Calculated properties

1. CrB-type HfAl [Cmcm], temperature: 300: r2SCAN 4ph scattering rate Γ_4ph normalised by the total rate for heat-carrying modes at 300 K (BTE with r2SCAN force constants) 21.0 %, mean free path above which phonons carry half of the heat at 300 K (Boltzmann transport, r²SCAN) 86.1 nm
2. orthorhombic Hf4CuSi3 [Pmm2]: r2SCAN+rVV10 magnetic moment per atom 0.0 μB/atom